{"compound": "bare (11-20) face of 4H-SiC", "system": "C atom (in C2H5O; bonded to 2 H, O and C) of reacted EtOH (split into C2H5O (on Si) and H (on C)), at a coverage of 0.93/nm²", "method": "HSE06 ΔSCF on r²SCAN+rVV10 geometries", "remark": "not checked against measurements; other products may be lower", "C 1s binding energy shift relative to gas-phase C2H5OH (C bonded to 2 H, O and C) [eV]": -1.25}
{"compound": "wurtzite GaN", "space_group": "P63mc", "system": "Zn-Mn pair (Zn_Ga–Mn_Ga), charge 0, spin 3/2, about Cs symmetry, nucleus: Ga with 4 N at 1.94 to 1.98 Å, 3.18 Å from the atom with the most spin, mean of 2 alike", "method": "r²SCAN on HSE06 geometries", "remark": "the isotropic part lacks core polarization; in a test radical the isotropic part was over 25% off the all-electron value", "⁶⁹Ga isotropic hyperfine coupling [MHz]": 13.6, "dipolar hyperfine coupling T(⁶⁹Ga) (A∥ = A_iso + 2T) [MHz]": 0.78}
{"compound": "Se-site-doped 2H-WSe2 (P63/mmc) with an atomic ratio Sb/(Se + Sb) of 1% (3.2×10²⁰ cm⁻³)", "system": "non-SOC calculation, bulk layered phase, ordered array of charge-neutral dopants, undoped lattice constants from r2SCAN+rVV10", "method": "LAK on r²SCAN+rVV10 geometries", "remark": "not checked against measurements", "ΔE_VBM (doped minus undoped, host cores aligned) [eV]": 0.041, "unfolded spectral weight of the valence band maximum [%]": 97, "proportion of the VBM wavefunction residing on Sb [%]": 2.0, "CBM shift upon doping, with host-core alignment [eV]": 0.011, "band-unfolding weight of the CBM state [%]": 99, "antimony character of the conduction band edge [%]": 0.3}
{"compound": "an O vacancy near the interface of SiO2 on Si0.75Ge0.25(110) strained to Si", "system": "5.1 Å into the amorphous SiO2 from interface 1, at a site bonded to 2 Si", "method": "TASK", "remark": "one site in one model; one charge is only metastable; the carrier is trapped on other atoms nearby; its rebonding leaves an atom further out short of a bond; the defect moves or rebonds away from this site; not converged with the cell's size; the same calculation in HSE06 missed its lab check", "Et − Ev (+2/+1), Si0.75Ge0.25 [eV]": -0.19}